Simulation summary

With HSE, we obtain for Ca4Pd2Au (R-3m) an electronic density of states near the Fermi level (within about 0.2 eV) of 0.367 states/eV per atom. Calculations on a neutral W antisite on the Mo site (site 1 of 4) in W3Mo5 (#99) (32-atom cell, W-rich growth conditions) with r²SCAN+SOC (remark: doubtful: it includes the strain energy of another functional's geometry) yield a defect formation energy of 0.02 eV. Calculations on Sn2PbP2Se6 (#147) with GGA-PBEsol yield an incompressibility of 38 GPa. Calculations on Au4Ag7 (#187) with r²SCAN yield a cell parameter a of 9.124 Å and a cell parameter along the c axis of 2.814 Å. With HSE, we obtain for a (100) slab of HfTiV2O8 (around 10 Å in thickness, indices relative to the ordered structure's axes, outermost O exchanged for Se) a total magnetic moment per atom of 0.22 μB/atom. Calculations on a substitutional S impurity at the Se site (site 2 of 2) in MoSeTe (#44) (substituted fraction x = 1/8) with r²SCAN+rVV10 yield a cell parameter a of 3.413 Å, a length of lattice vector b of 27.58 Å, a cell parameter along the c axis of 5.890 Å, an average distance from the dopant site to its 3 nearest neighbors of 2.414 Å and a change in cell volume per atom of -0.607 %. With GGA-PBEsol, we obtain for a (110) slab of Ta5W4Ru (#123) (4.5 Å thick) a specific surface energy of 3.10 J m-2. Calculations on a (0001) slab of rhombohedral Ni3S2 (7.0 Å thick) with r²SCAN yield a WF of 5.37 eV. With HSE03, we obtain for a neutral Zr monovacancy (site 4 of 5) in ScZr12Al3 (#123) (calculated in a cell of 32 atoms) an electronic density of states near the Fermi level (within about 0.4 eV) of 0.885 states/eV per atom. Calculations on Si substituting for Ge (4-fold site) in Sr2Pt4AlGe3 (P-4m2) (1 in 12) with HSE12 yield an electronic density of states near the Fermi level (within about 0.4 eV) of 0.405 states/eV per atom. With HSE, we obtain for tetragonal SrZrO3 (I4/mcm) a computed band gap E_g of 5.24 eV. With DFT-LDA, we obtain for a substitutional Sb impurity at the Te site in GaAlTeS (#156) (substituted fraction x = 1/9) (remark: doubtful) a total spin magnetic moment of the cell of 0.292 Bohr magnetons and a maximum local spin moment of 0.074 Bohr magnetons.